Simulation summary

ZrTa2C3 [P-3m1] by DFT-r2SCAN → average volume per atom 11.7 Å^3/atom
Ge2MgSc [#38], -0.8% biaxial strain in the (001) plane by DFT-PBEsol → average volume per atom 18.6 Å^3/atom